1. Sr2Si3Al5 (space group P-4m2): HISS calculated E_gap 0.00 eV